Computed values

At the HSE06 hybrid DFT level, a neutral palladium vacancy (11-fold site) in In<sub>2</sub>Pd<sub>4</sub>CaSr (space group P-6m2) (32-atom simulation cell) shows a density of states within about 0.4 eV of the Fermi level of 0.402 states/eV per atom.
According to PET-MAD-S 1.6 (machine-learned potential), a gold atom occupying a silver lattice site in Ag<sub>2</sub>MgBa<sub>3</sub> (space group P4/mmm) (on 1 of 8 sublattice sites) has a substitution energy of -1.08 eV.
At the HSE06 hybrid DFT level, Ga<sub>2</sub>Cu<sub>3</sub>Sc (space group P6<sub>3</sub>/mmc) shows a density of states within about 0.4 eV of the Fermi level of 0.279 states/eV per atom.
At the SevenNet-l3i5 (machine-learned potential) level, WNb<sub>3</sub> (space group P4/mmm) shows a volume of 17.8 Å³/atom.
At the r²SCAN+D3(BJ) level, a neutral selenium vacancy (site 2 of 3) in VMo<sub>3</sub>S<sub>5</sub>Se<sub>3</sub> (space group P3m1) (36-atom simulation cell) shows a mean outward shift of the defect site's first shell of neighbours of -0.030 Å and a largest shift of a host atom of 0.049 Å.
At the DFT (PBEsol) level, the (110) surface of ZnAu<sub>2</sub>Ni (space group P4mm) (6.0 Å thick layer) shows a surface energy of 1.38 J/m2.
At the DFT (PBEsol) level, the (100) surface of Na<sub>2</sub>KP (space group Pmmn) (14.7 Å thick layer) shows a surface energy of 0.47 J/m2.
According to r2SCAN meta-GGA, NiNb<sub>4</sub>As (space group P4/mcc) has a lattice constant a of 6.228 Å and a lattice constant c of 5.046 Å.
According to r2SCAN meta-GGA, In2Ga2Te3S3 (space group Cm) (remark: doubtful: it includes the strain energy of another functional's geometry) has an energy of mixing from InGaS3 and InGaTe3 in the Cmc21 structure of 66.49 meV/atom.
At the optPBE-vdW level, the (11-20) surface of δ-Al<sub>3</sub>Pd<sub>2</sub> (8.4 Å thick layer) (remark: doubtful: the k-mesh, or the interpolation on it, may be too coarse) shows a density of states within about 0.2 eV of the Fermi level of 0.406 states/eV per atom.
At the DFT-LDA level, a neutral titanium vacancy (site 1 of 2) in Ti<sub>2</sub>CaSrN<sub>4</sub> (space group P4mm) (32-atom supercell, elemental reference states) (remark: doubtful: it includes the strain energy of another functional's geometry) shows a defect formation energy of 11.47 eV.
According to vdW-DF3-opt2, InY<sub>3</sub>N<sub>2</sub> (space group P6<sub>3</sub>/mmc) has a density of states within about 0.4 eV of the Fermi level of 0.411 states/eV per atom.